rock-salt TiN (space group Fm-3m), Al on Ti's site / PBEsol (remark: not checked against measurements) / elastic dipole P, with Pij = P δij (positive for expansion of the host): -2.9 eV
B2 NiAl (space group Pm-3m), Nb on Ni's site / RPBE (remark: not checked against measurements) / elastic dipole P, with Pij = P δij (positive for expansion of the host): 11.4 eV
silicon, zinc interstitial, in its lowest form at each charge / DD-r²SCAN / diagonal component of the isotropic elastic dipole tensor, P11 = P22 = P33 (charge state +1, EF at VBM, positive for lattice expansion): 6.3 eV
rhodium, substitutional phosphorus / PBEsol (remark: this method missed its lab check) / elastic dipole P, with Pij = P δij (positive for expansion of the host): -3.2 eV
c-boron nitride, carbon-for-nitrogen substitution, in its lowest form at each charge / HSE06 (remark: not checked against measurements) / diagonal component of the isotropic elastic dipole tensor, P11 = P22 = P33 (charge state -1, EF at VBM, positive for lattice expansion): 5.4 eV
bcc tantalum, substitutional iron / PBEsol (remark: this method missed its lab check) / elastic dipole P, with Pij = P δij (positive for expansion of the host): -10.1 eV
germanium, argon interstitial, in the lowest form on its migration path / PBEsol (remark: the same calculation in r2SCAN missed its lab check) / isotropic elastic dipole in charge state 0 (positive for lattice expansion): 12.1 eV
iridium, substitutional scandium / RPBE (remark: the same calculation in PBEsol missed its lab check) / elastic dipole P, with Pij = P δij (positive for expansion of the host): 6.8 eV